compound & space group & theory & shortest Li–Cl bond length [angstrom] & shortest Ag–Cl bond length [angstrom] & shortest Cs–Cl bond length [angstrom] \\
\hline
Ag1 Cl3 Cs1 Li1 & Cmcm & r2SCAN+rVV10 & 2.32 & 2.55 & 3.53 \\